With HSE06 at r²SCAN's lattice, we obtain for the P_Si–B_Si pair in quartz (silica) (space group P3221, No. 154) (C1-symmetric defect with net charge +1) a mean P–O distance (defect P to 4 O neighbours) of 1.530 angstrom and a mean B–O distance (defect B to 3 O neighbours) of 1.440 angstrom.

Calculations on P on Si's site in HfSiO4 (space group I41/amd) (charge +1, D2d symmetry) with RPBE at r²SCAN's lattice yield a mean P–O distance (defect P to 4 O neighbours) of 1.550 angstrom.

With PBEsol at r²SCAN's lattice, we obtain for the point defect P_Ga in monoclinic gallium oxide (Cs-symmetric center with net charge +2 at a 4-coordinated gallium position) a mean P–O distance (defect P to 4 O neighbours) of 1.568 angstrom.